Crystal & Space group & System & Method & Remark & Result \\
\hline
disilicon dinitride oxide & No. 36 & shear strain of +2.4% between the [100] and [001] directions & MACE-MPA-0 (machine-learned potential) & - & energy relative to the unstrained cell 1.342 meV/atom; shear stress 1.467 GPa \\
Hf2Ir2Co2InGa & P-4m2 & +2% biaxial strain in the (001) plane, other dimensions held & DFT-r2SCAN & doubtful & energy relative to the unstrained cell 16.11 meV/atom \\
Co-V compound CoV & No. 221 & +1% [110] uniaxial strain & MEAM (force field) & - & energy relative to the unstrained cell 0.794 meV/atom; uniaxial stress, positive in tension 2.236 GPa \\
Co-Ni-Ga compound Co$_4$Ni$_3$Ga & No. 139 & +1% (001) biaxial strain, out-of-plane dimension fixed & DFT-PBEsol & doubtful & energy relative to the unstrained cell 3.077 meV/atom \\
B2 IrAl & No. 221 & -0.75% [001] uniaxial strain & DFT-HSE06 & - & energy relative to the unstrained cell 0.487 meV/atom; uniaxial stress, positive in tension -2.151 GPa \\
Cd$_3$ZnS$_3$Te & No. 156 & -2% [11-20] uniaxial strain & Stillinger-Weber (force field) & - & energy relative to the unstrained cell 3.188 meV/atom; uniaxial stress, positive in tension -2.053 GPa \\
silicon carbide & No. 156 & (11-20) in-plane biaxial strain of +2% & MACE-MPA-0 (machine-learned potential) & - & energy relative to the unstrained cell 13.48 meV/atom; mean in-plane stress, positive in tension 9.954 GPa \\
L12 Au$_3$Cu & - & (111) in-plane biaxial strain of +1% & EAM (force field) & - & energy relative to the unstrained cell 2.033 meV/atom; mean in-plane stress, positive in tension 2.058 GPa \\